DFT results

Calculations on monoclinic C16H17NO (P21) with r²SCAN+rVV10 yield a G of 6.6 GPa, a Young's modulus E of 17.0 GPa, a lateral contraction ratio ν of 0.28, a calculated density of 1.32 g/cm^3, a bulk modulus of elasticity of 13.0 GPa and an A^U of 0.46.
With DFT (r2SCAN), we obtain for monoclinic As1 Sc4 Si1 Te2 (P2/m) a spectral reflectance R(λ) at 450 nm of 37 %, a spectral reflectance R(λ) at 550 nm of 37 %, a spectral reflectance R(λ) at 633 nm of 42 % and a spectral reflectance R(λ) at 650 nm of 43 %.